compound, symmetry, case, lab value, functional, remark, result
Ge2LaNi2, I4/mmm, -, -, r2SCAN, -, density of states within about 0.4 eV of the Fermi level 0.728 states/eV per atom
rock-salt zirconium(III) nitride, Fm-3m, -, -, LDA, -, density of states within about 0.4 eV of the Fermi level 0.317 states/eV per atom
CHfNZr, P4/mmm, -, -, MACE-MPA-0 (machine-learned potential), -, bulk modulus 281 GPa
Al2BrP, Pmn2_1, -, -, revTPSS, -, mean electron effective mass 0.89 electron masses
germanium, -, -, "shear modulus = 56.4 GPa (treated as isotropic solid), Young's modulus = 138 GPa, C11 = 129 GPa (cubic, single crystal, 298 K), C12 = 47.9 GPa (single crystal, 293 K, ultrasonic), C44 = 67.3 GPa (diamond structure, elastic wave velocity)", GFN1-xTB (tight binding), -, shear modulus (Hill average) 34.38 GPa; Young's modulus (Hill average) 88.55 GPa; elastic constant C11 105.8 GPa; elastic constant C12 51.44 GPa; elastic constant C44 40.24 GPa
tin ditelluride, -, 2D sheet, -, RPBE+D3, -, work function 5.0 eV
As4Ga3In, Pmm2, -, -, r2SCAN, -, volume 24 Å³ per atom
KSnSb, P63mc, -, -, r2SCAN, -, shear modulus (Hill average) 14.93 GPa; Young's modulus (Hill average) 37.06 GPa; elastic constant C11 49.27 GPa; elastic constant C12 15.32 GPa; elastic constant C13 14.08 GPa; elastic constant C33 33.31 GPa
TiSe2, -, "sheet, two layers, turned 180°, Se over a deeper Se", -, PBE+D3(BJ), -, density of states within about 0.2 eV of the Fermi level 0.301 states/eV per atom; binding energy of the two layers 0.485 J/m²
MoN2W, P3m1, 2/2 SL, -, optB88-vdW, -, volume 10 Å³ per atom
Bi2SSe2, -, "2D sheet, bilayer, parallel stacking, Se over Se", -, r2SCAN+rVV10, -, calculated smallest direct gap 1.048 eV
CdF2, -, "sheet, two layers, turned 180°, F over Cd", -, LDA, doubtful, ionization potential 8.8 eV
Ag2In5Sn, P4mm, -, -, PBEsol, -, density of states within about 0.4 eV of the Fermi level 0.382 states/eV per atom
CdMgS4Zn2, P3m1, 1/1 SL, -, PBE, -, hole mass (harmonic mean over directions) 0.545 m_e
AgCu2Sn, Pmm2, -, -, PBE, -, volume 17 Å³ per atom
CrN2Ti, P4/mmm, 1/1 SL, -, vdW-DF-C09, -, density of states within about 0.4 eV of the Fermi level 0.454 states/eV per atom; spin polarisation near the Fermi level 14.54 %; largest spin moment on one atom 2.299 μB